1. O vacancy with added H and OH near the interface of SiO2 on Si(001) (model 3), z = 5.6 Å into amorphous SiO₂, with z = 0 at interface 1: hybrid DFT (HSE06) (remark: one site in one model; a lower structure may be missing; not checked against measurements) binding energy (positive if bound) relative to a free H atom and a free OH radical (charge 0 before and after) 7.49 eV, binding energy (positive if bound) relative to a free H atom and a free OH radical (Fermi level at the VBM of Si) 7.49 eV, binding energy (positive if bound) relative to a free H atom and a free OH radical (Fermi level at mid-gap of Si) 7.49 eV, binding energy (positive if bound) relative to a free H atom and a free OH radical (Fermi level at the CBM of Si) 7.49 eV